Computed values

With DFT-PBEsol, we obtain for a copper-on-zinc substitution (site 1 of 2) in willemite-type Zn2GeO4 (1 of 12 replaced) a substitutional energy of 2.65 eV.
With DFT-r2SCAN, we obtain for a neutral vacancy on the germanium sublattice in Rh5Ba2Ge4 [No. 69] (cell size N_atoms = 33) an average displacement of first-nearest-neighbor atoms away from the defect site of 0.099 Å and a maximum host-atom displacement Δr_max of 0.159 Å.
Calculations on a neutral Mg vacancy (next to 10 Mg and 2 Sn) in Mg14NiSn [P-6m2] (32-atom cell, from the pure elements) with rMS-RPBEl (remark: doubtful: it includes the strain energy of another functional's geometry) yield an E_f of 0.78 eV.
Calculations on GaYIn [No. 189] with SCAN (remark: doubtful: it includes the strain energy of another functional's geometry) yield a ΔH_f of -0.67 eV/atom.
Calculations on the (010) surface plane of ordered In0.2Ga0.4Al0.4Sb [No. 8] (d_slab = 8.8 Å) with r2SCAN+SOC (remark: doubtful: it includes the strain energy of another functional's geometry) yield a surface formation energy of 0.55 J m⁻².
With v2-sregTM, we obtain for Ti4TaAl5 [P2/m] a theoretical E_g of 0.00 eV.
With HSE12s+SOC, we obtain for As substituting for P in RbAu2PSe4 [I222] (1 in 4) a theoretical maximum gap around the Fermi energy of 1.456 eV and a theoretical HOMO-LUMO gap of 1.456 eV.
Calculations on Au2Ni [No. 12] with DFT-r2SCAN yield a net magnetization of 0.19 μB/atom.
Calculations on the (0001) surface plane of AlTaSi [No. 153] (d_slab = 13.5 Å) with DFT-r2SCAN yield a mean nearest-neighbor separation of 2.618 Å, a z_max − z_min of the slab's atomic positions of 11.20 Å and a minimum distance between any two atoms of 2.602 Å.
Calculations on a neutral vacancy on the cadmium sublattice in ordered Mg0.5Cd0.25Zn0.25Se [No. 156] (cell size N_atoms = 32) with RS-DDH (remark: doubtful: the moment doesn't fit the electron count, so bands are partly filled on this k-mesh) yield a theoretical maximum gap around the Fermi energy of 1.897 eV, a theoretical HOMO-LUMO gap of 0.000 eV, a net magnetic moment of the simulation cell (spin only) of 1 μ_B and a largest single-site spin moment (m_max) of 0.209 μ_B.
Calculations on a neutral vacancy on the niobium sublattice in AgNbHf2 [No. 123] (cell size N_atoms = 32) with DFT-PBEsol yield a density of states within about 0.4 eV of the Fermi energy of 1.018 states/eV per atom.
With DFT-PBEsol, we obtain for YCaPTe [No. 160] a second-order elastic constant C44 of 46.21 GPa, a ν_VRH of 0.228, a longitudinal sound speed in the polycrystalline material of 4.981 km s⁻¹, a transverse sound velocity v_t of the polycrystalline aggregate of 2.955 km s⁻¹ and an elastic Debye temperature θ_D of 327.6 K.
With DFT-r2SCAN, we obtain for the (010) surface plane of CuPS [No. 62] (d_slab = 5.3 Å) a mean nearest-neighbor separation of 2.118 Å, a z_max − z_min of the slab's atomic positions of 3.992 Å and a minimum distance between any two atoms of 2.070 Å.
With DFT-HSE06, we obtain for neutral antisite aluminum on the platinum sublattice in Al4NiPtCo2 [No. 166] (cell size N_atoms = 32) (remark: doubtful) a net magnetic moment of the simulation cell (spin only) of 12.15 μ_B.
With DFT-PBEsol, we obtain for LiCs2Sb [No. 63] a wavenumber of the lowest-lying optical phonon at the Brillouin zone centre (negative if imaginary) of 35.83 cm⁻¹.
With HSEsol, we obtain for a sheet of NbReS4 [P-1] (2 layers) (remark: doubtful) an electron affinity (EA) of 5.85 eV.